DFT results

## tetragonal Ga5La10Br4 (I4/mcm)
r²SCAN+rVV10 results
net spin moment: 0.01 μB per atom

## monoclinic ZnPd6Ba2Ge (C2/m)
r²SCAN results
bare intraband plasma frequency ħω_p: 2.86 eV
lowest bare plasma energy over all polarisations: 2.49 eV
solar absorptance at zero transmittance: 48 %
fraction of daylight transmitted by a 10-nm-thick film: 25 %
energy width ΔE of the hyperbolic window: 0.00 eV
average interband ε₂ between 800 and 2500 nm: 22

## tetragonal SnCu2Y2 (P4/mbm)
r²SCAN results
DOS at EF: 0.54 per eV per atom

## monoclinic Mn3CaO6 (P21/c)
r²SCAN+U results
bulk modulus divided by modulus of rigidity: 1.86
longitudinal sound velocity: 7.10 km/s
sound velocity vT (shear mode): 3.97 km/s
average speed of sound: 4.42 km/s
Debye temperature (ΘD): 594 K
minimum lattice thermal conductivity: 1.7 W/(m·K)

## triclinic Sb4O7 (P-1)
r²SCAN results
single-crystal elastic constant C11: 103 GPa
single-crystal elastic constant C12: 20.3 GPa
single-crystal elastic constant C13: 30.4 GPa
single-crystal elastic constant C22: 96.8 GPa
single-crystal elastic constant C23: 34.2 GPa
single-crystal elastic constant C33: 147 GPa

## rhombohedral SnAu9Ca2 (R-3m)
r²SCAN results
number of electrons in occupied 5d states per Au atom: 9.8
mean energy of the filled gold 5d states measured from the Fermi level: -4.58 eV
number of electrons in occupied 5s states per Sn atom: 1.9
mean energy of the filled tin 5s states measured from the Fermi level: -6.47 eV
number of electrons in occupied 5p states per Sn atom: 2.7
mean energy of the filled tin 5p states measured from the Fermi level: -2.53 eV

## Mn2FeSe4 (C2/m)
HSE results
calculated bandgap energy: 0.00 eV

## rhombohedral Ir3CoNa4S8 (R-3m)
r²SCAN results
mean atoms-in-molecules (AIM) basin volume for Na: 9.0 Å3
mean atoms-in-molecules (AIM) basin volume for Co: 9.9 Å3
mean atoms-in-molecules (AIM) basin volume for Ir: 16.2 Å3
mean atoms-in-molecules (AIM) basin volume for S: 23.0 Å3

## monoclinic SrB2Se4 (P21/c)
r²SCAN results
valence-band separation Ev1 − Ev2: 0.00 eV

## trigonal ordered BiSeI0.5Br0.5 (P3m1)
r²SCAN shifted to the HSE06 gap + SOC results
ordinary index no at 589 nm (E ⊥ c): 3.75
c-axis refractive index at 589 nm: 3.53

## monoclinic KRb3Cs2Br6 (C2/m)
r²SCAN + SOC results
VB spin splitting: 0.00 meV
spin-splitting parameter α of the valence band: 0.00 eV Å
spin splitting ΔCB: 0.00 meV
spin-splitting parameter α of the conduction band: 0.00 eV Å

## monoclinic Pb3Rb2Cl8 (C2/m)
r²SCAN+rVV10 results
energy above the convex hull: 73 meV/atom
cohesive energy of the solid: 3.32 eV/atom
density: 3.83 g cm⁻³
formation energy E_f calculated with spin–orbit coupling (SOC): -1.599 eV/atom